## V-Ta-Fe compound VTaFe4 (F-43m, cubic)
SevenNet-0 (machine-learned potential) results
wavenumber of the lowest-lying optical phonon at the Brillouin zone centre (negative if imaginary): 98.17 cm^-1